Computed values

formula	case	theory	remark	⁶⁷Zn C_Q [MHz]
low-density amorphous InGaZnO$_{4}$ (5.24 g/cm³)	Zn atom (bonded to 4 O; 2.70 Å from the defect) at interstitial H (charge -1; as a hydroxyl; nearest metals Zn at 2.7 Å, In at 2.8 Å, Ga at 2.8 Å, In at 3.0 Å and Zn at 3.1 Å)	LAK on r²SCAN geometries	such values missed their lab check; a learned potential made the glass; metals trap two of the electrons, and in HSE06 such forms are almost never as stable as charge +1; includes a lasting rearrangement of the glass	27.4